At the LAK + Landauer transport level, fcc Rh Σ27 (1 -4 1)/(-11 -4 5) asymmetric grain boundary (θ = 35.4°) with interstitial O (site at rank 46 of 146 in descending stability according to a machine-learned interatomic potential, solute atoms per area 1.09 nm⁻²) (remark: the same calculation in r2SCAN missed its lab check on pure metals' clean boundaries) shows a change in specific resistance relative to the clean grain boundary of 0.026 fΩ m², a resistance-area product of 0.458 fΩ m², an average reflection probability R for electrons incident from the (1 -4 1) grain of 52.4 %, an average reflection probability R for electrons incident from the (-11 -4 5) grain of 51.9 % and a Landauer conductance per unit area of 1.138 ×10¹⁵ S/m².
According to PBEsol + Landauer transport, Mg solute at the Σ5 (310)[001] STGB in bcc Mo (sitting substitutionally on Mo positions, solute excess counted as 3.19 solute atoms per nm²) (remark: the same calculation in r2SCAN missed its lab check on pure metals' clean boundaries; may not be converged) has a change in specific resistance relative to the clean grain boundary of 0.335 fΩ m², a resistance-area product of 0.973 fΩ m², a ⟨R⟩, average electron reflection probability of 55.2 % and a Landauer conductance per unit area of 0.5673 ×10¹⁵ S/m².